DFT results

Within ωB97M-V//r2SCAN+rVV10, the reaction Ge (adatom) + Ga (top layer) → Ge (top layer) + Ga (adatom) (incorporation of an adatom) on bare GaN(11-20) (1.14 nm² surface cell) (remark: not checked against measurements) is found to have an energy change on incorporation (negative if favorable) of -0.55 eV.
Within RPBE//r2SCAN+rVV10, the reaction SiH2Cl2(g) → SiH2Cl* + Cl* (dissociative adsorption) at the two atoms of one dimer (bare Si and bare Si) on H-passivated Si(001)-2×1, except at the reaction site, with a single subsurface As atom just below that site (2.36 nm² surface cell) (remark: not checked against measurements) is found to have a precursor-state adsorption energy before reaction (negative = bound) of 0.24 eV and a reaction energy relative to the separated reactants of -0.79 eV.